Simulation summary

cubic ordered InAs₀.₇₅P₀.₂₅ (P4̄3m), neutral missing In atom, at the In-rich extreme by r2SCAN+rVV10 (remark: ends as As on In's site beside a vacancy of As) → change of net moment 0.9 μB
Ti₃AlC₂ MAX phase, neutral missing Ti atom, under Ti-rich growth conditions, lattice site 4f (1/3, 2/3, 0.13) by DFT-r2SCAN (remark: ends as Al on Ti's site beside a vacancy of Al) → change of net moment 0.0 μB
hexagonal YPt₄In₄ (P6₃/mmc), neutral missing Y atom, at the Y-rich extreme by DFT-r2SCAN (remark: ends as In on Y's site, 4.9 Å from a vacancy of In) → change of net moment 0.0 μB